First-principles data

WC predicts that rhombohedral Ca₂PCl in #166 has an electron effective mass of 0.46 m_e.
When ZnS (F-43m) is measured, the band gap is 3.6 eV (sphalerite). GLLB-SC predicts that zinc-blende ZnS in F-43m has a computed band-gap energy of 3.7 eV.